Calculated properties

amorphous InZnO_x (In/Zn = 1/3), O atom (of a hydroxyl; neighbours Zn at 1.99 Å (which has 4 O), Zn at 1.99 Å (4 O), Zn at 1.99 Å (4 O); H at 1.033 Å; 1.03 Å from the defect) at interstitial H (charge +1; as a hydroxyl; nearest metals Zn at 2.4 Å, Zn at 2.4 Å, Zn at 2.5 Å, Zn at 2.5 Å and In at 3.0 Å), broadening of 1 eV, energy axis shifted so the ZnO peak matches experiment by LAK with a full core hole on r2SCAN geometries (remark: not checked against measurements; a learned potential made the glass; includes a lasting rearrangement of the glass) -> maximum cross-section σ_max of the 1st of 2 O K-edge absorption peaks 0.83 Mb, O K-edge absorption cross section at the 2nd of 2 peaks 1.69 Mb